{"formula": "rhombohedral Al2In3P2Sb3", "sg": "R3m", "case": "uniaxial strain ∥ [1-100]: +1.5%", "xc": "HSEsol", "mean atomic volume [A^3/atom]": 28.3}
{"formula": "SnGe5Si2", "sg": "Cmm2", "case": "+4.5% biaxial strain in the (001) plane", "xc": "PET-OMat-S (machine-learned potential)", "mean atomic volume [A^3/atom]": 25.6}